DFT results

According to r2SCAN+SOC, SnIn2LiSr in I4mm, tetragonal has a volume of 26.6 Å³ per atom.
At the PBEsol level, HfAuGa in F-43m shows a volume of 19.7 Å³ per atom.